## NH2 adsorbed on Ir(111) precovered with 3.1 acac per nm², 1.61 nm² cell, acac: acetylacetonate
RPBE//rev-vdW-DF2 results
remark: the same calculation in rev-vdW-DF2 missed its lab check on clean surfaces; the layer rearranges into a lower form than its reference; the layer has a lower arrangement that the search missed; the search may have missed a lower arrangement of the layer
formation energy (against NH3(g) and H2(g)): 1.00 eV

## stack of α-In2Se3 (fourfold side down), α-In2Se3 (fourfold side down) and α-In2Se3 (fourfold side up) (bottom to top) in AbBcA BcCaB CbAaC stacking, sites lettered from the bottom, anions in capitals
r2SCAN+rVV10 results
remark: not checked against measurements; rough, as the gap is nearly or fully closed
mean electrostatic potential at layer 2's atoms minus layer 1's (from the bottom): -1141.4 mV
electron transfer upward from layer 1 to layer 2: -4.96 ×10¹² cm⁻²
mean electrostatic potential at layer 3's atoms minus layer 2's (from the bottom): 56.8 mV
electron transfer upward from layer 2 to layer 3: -1.67 ×10¹² cm⁻²